{"compound": "PdRu2Sb3Ti3", "space_group": "Imm2, No. 44", "method": "DFT (r2SCAN)", "formation energy [eV per atom]": -0.67}
{"compound": "F6Fe3LiO2", "space_group": "P-421m, No. 113", "method": "r2SCAN+U", "formation energy [eV per atom]": -2.44}